First-principles data

## Al2CS in R-3m, #166
DD-r2SCANH results
theoretical energy band gap: 4.0 eV

## CrLi8O6 in P63cm, #185
r2SCANh results
theoretical energy band gap: 3.5 eV

## Ni3Sr4O9 in P321, #150
r²SCAN results
theoretical energy band gap: 1.0 eV

## Ba7Sr5Mo4N16 in P21
HSE06 results
theoretical energy band gap: 3.1 eV

## Pd2ZrCa in Fm-3m, #225
r²SCAN results
theoretical energy band gap: 0.0 eV

## Lu8Y7SbO24 in P-3m1
r2SCAN0 results
theoretical energy band gap: 4.0 eV

## Sn3Ti12GeO32 in C2, #5
r2SCANh results
theoretical energy band gap: 3.7 eV

## Be2Ge2AsP3 in C2, #5
r2SCAN+rVV10 results
theoretical energy band gap: 1.0 eV

## SrZn2O3 in Immm
HSE06 results
theoretical energy band gap: 3.0 eV

## Ru2Ba5O10 in P63/mmc, #194
HSE06 results
theoretical energy band gap: 2.3 eV

## Ag2CdO4 in I41/amd
HSE06 results
theoretical energy band gap: 2.0 eV

## Tl2HfTe3 in P21/m
HSE06 results
theoretical energy band gap: 0.6 eV

## RhSbTe in P213, #198
HSE06 results
theoretical energy band gap: 0.8 eV

## Be2AsN3 in Cmc21, #36
HSE06 results
theoretical energy band gap: 5.2 eV

## ErTl3Se3 in R-3, #148
HSE06 results
remark: 4f levels left out
theoretical energy band gap: 1.5 eV

## SrLa2Sc2O7 in I4/mmm
DD-r2SCANH with spin-orbit coupling results
theoretical energy band gap: 5.8 eV